Calculated properties

Compound, Space group, System, Theory, Remark, Result
ordered Ga0.25Al0.75P0.75As0.25, No. 8, -, hybrid DFT (HSE06), -, computed largest gap near EF 2.123 eV; computed occupied-unoccupied gap 2.123 eV
SnTiSr2O6, No. 225, -, DFT (PBEsol), -, compression modulus 171 GPa
GaInS2Se, No. 36, -, HSE06+D3, -, volume 23.7 Å^3/atom
Ag3Au12Ti, No. 123, "neutral Ag vacancy (V_Ag) (site 1 of 2), 32 atoms per supercell", DFT (r2SCAN), -, average DOS within approximately ±0.4 eV of the Fermi level 0.451 states/eV per atom; spin polarization around the Fermi energy 18.80 %; net spin magnetic moment per cell 2.779 μB; max. atomic spin moment ms 1.044 μB
6H-ZnS, -, "Zn-site Mn (Mn_Zn) (site 3 of 3), 1 out of 18", r2SCAN+rVV10, -, net spin magnetic moment per cell 5 μB; max. atomic spin moment ms 4.302 μB
W3Cr2, P4/mmm, "(101) surface, 11.9 Å film", DFT (r2SCAN), -, total magnetic moment per atom 0.30 μ_B/atom
CsCl-type USb, -, -, hybrid DFT (HSE06), -, total magnetic moment per atom 1.49 μ_B/atom
Sc4C2Bi, No. 166, -, HISS, -, average DOS within approximately ±0.4 eV of the Fermi level 0.402 states/eV per atom
TiVAs, P4/nmm, "(101) surface, 9.5 Å film", SOGGA, -, computed band gap 0.00 eV
AlAgTe2, -, "(010)-oriented slab, t_film ≈ 9 Å, surface ∥ parent {110}_cubic", DFT (PBEsol), -, electron affinity (EA) 4.12 eV
CoRhHfSc, No. 216, "(110)-oriented surface, 6.7-Å-thick slab", HISS, doubtful: it includes the strain energy of another functional's geometry, surface energy per unit area 2.00 J m⁻²
InGaAl2P4, I-4, "neutral P vacancy, 32-atom cell, from the pure elements", DFT (PBEsol), -, E_form 3.28 eV